bare TiC(100) versus amorphous SiO2 with 4.1 OH per nm², initial uptake of MoCl5 with no inhibitor, precursor gas at 10 Pa / transition-state theory on rev-vdW-DF2//r2SCAN+rVV10 (no better than guessing on published processes) (remark: this method missed its lab check on sticking probabilities; first steps on ideal surfaces, not a film's selectivity; one patch of a glass that a learned potential made; the slab has a lower form; this approach missed its lab check on selectivity; uptake on SiO2 may be too low; uptake on TiC(100) may be too high) / log10(rate on TiC(100) / rate on SiO2) at 250 °C 2 / log10(rate on TiC(100) / rate on SiO2) at 400 °C 2.5 / log10(rate on TiC(100) / rate on SiO2) at 550 °C 2.8